Simulation summary

Task: estimate the DFT (PBE) result for neutral Vac_Si (site 2 of 3) in monoclinic ordered Si0.5Ge0.125Sn0.375 in Cm, no. 8 (32-atom cell).
Answer: mean outward displacement of first-shell atoms from the defect site -0.230 Å and maximum atomic displacement in the host lattice 0.458 Å

Task: estimate the DFT (PBE) result for a (1 1 0)-oriented L10 NiCu surface (3.5 Å film).
Answer: E_surf 1.86 J m-2

Q: What does HSE06@PBE give for a (0 1 0)-oriented monoclinic ordered In0.25Al0.75As surface in Cm, no. 8 (8.2 Å film)?
A: The calculated E_gap is 1.80 eV.

Task: estimate the WC result for Ca6AsNSb2 in Fm-3m.
Answer: hole effective mass (harmonic mean over directions) 0.156 m_0, polycrystalline shear modulus in the Voigt-Reuss-Hill approximation 34.51 GPa, VRH-averaged elastic modulus E 83.72 GPa, max. Γ phonon freq. (computed cell) 400.3 cm^-1, polycrystalline Poisson's ratio ν (Hill average) 0.213 and vL (polycrystal) 5.137 km/s

Task: estimate the rVV10 result for Sb_S (site 5 of 6) in monoclinic NbSnS3Se in Cm, no. 8 (1 in 18).
Answer: DOS near EF (about ±0.4 eV) 0.279 states/eV per atom

Task: estimate the WC result for Te substituting for Cl (12-fold site) in orthorhombic BaCl2 in Pnma (12.5% Te).
Answer: cell spin magnetic moment 1 Bohr magnetons and highest spin moment of any atom 0.763 Bohr magnetons

Q: What does DFT (PBEsol) give for P substituting for Se (site 2 of 2) in PtPdSe4 in P21/c (1 in 16)?
A: The calculated energy separation between the highest filled and lowest empty states is 0.000 eV.

Task: estimate the PW91 result for orthorhombic SnGeSi4 in Imm2, no. 44.
Answer: calculated E_gap 0.36 eV

Q: What does DFT (r2SCAN) give for a 2D form of In3Al2GaSe4Te2?
A: The electron band mass is 0.23 m_0.

Q: What does DFT (r2SCAN) give for monoclinic ordered Ta3.5Nb0.5CN in Pm, no. 6?
A: The density ρ is 14.34 g/cm3, the ⟨dNN⟩ is 2.171 Å, the length of lattice vector a is 4.899 Å, the b-axis lattice constant is 3.100 Å, the length of lattice vector c is 10.76 Å and the conventional-cell β is 90.19 deg.

Q: What does DFT (PBE) give for orthorhombic ScTaFe in Fmmm, no. 69?
A: The DOS near EF (about ±0.2 eV) is 1.075 states/eV per atom.

Q: What does DFT (PBEsol) give for a (11-20)-oriented rhombohedral AlVC2 surface in R3m, no. 160 (8.1 Å film)?
A: The E_surf is 2.18 J m-2.